Task: estimate the r2SCAN result for a Ga atom (bonded to 4 O; 2.79 Å from the defect) at interstitial H (charge +1; as a hydroxyl; nearest metals Ga at 2.3 Å, Zn at 2.5 Å, In at 2.6 Å, Ga at 2.8 Å and Zn at 3.4 Å) in a-InGaZnO<sub>4</sub> (low density, 5.24 g/cc) (remark: not checked against measurements; a learned potential made the glass; includes a lasting rearrangement of the glass; without the cell's charged background, about 0.2 eV higher per unit of positive charge; with the core hole its sign may differ).
Answer: ΔE<sub>B</sub>(Ga 1s, initial state) with respect to the pristine-film Ga average 0.07 eV and initial-state ΔBE(Ga 1s) vs. the same atom without the defect 0.31 eV